Calculated properties

BaCu2As2 (I4/mmm), Pd substituting for Cu, 1 in 10 by PBE → D(E) averaged from about 0.4 eV below to about 0.4 eV above EF 0.422 states/eV per atom
CuPt-ordered InGaSb2, Sn dopant on an In site, 25% Sn by LDA → D(E) averaged from about 0.4 eV below to about 0.4 eV above EF 0.178 states/eV per atom
tantalum zirconium titanium silicide TaZrTi2Si4 (Pm) by WC → D(E) averaged from about 0.4 eV below to about 0.4 eV above EF 0.417 states/eV per atom
Si4Ge3C (P-43m) by GFN1-xTB (tight binding) → D(E) averaged from about 0.4 eV below to about 0.4 eV above EF 0.169 states/eV per atom, mixing energy relative to SiC and SiGe in the F-43m structure 138.3 meV per atom
Hf6CN5 (P-3m1) by PBE → D(E) averaged from about 0.4 eV below to about 0.4 eV above EF 0.266 states/eV per atom
BeCo intermetallic (Pm-3m), neutral vacancy on the Co sublattice, 32-atom cell by PBE (remark: doubtful: the average over energy may be far from the value at the Fermi level itself, and can even change the other way) → D(E) averaged from about 0.4 eV below to about 0.4 eV above EF 0.877 states/eV per atom, degree of spin polarisation around EF -46.44 %
In2CO (P3m1), Cl dopant on an O site, 1 in 9 by r²SCAN → D(E) averaged from about 0.4 eV below to about 0.4 eV above EF 0.136 states/eV per atom
TaSiC2 (P3m1), Al substituting for Si (site 1 of 2), 1 in 8 by PBE → D(E) averaged from about 0.4 eV below to about 0.4 eV above EF 0.217 states/eV per atom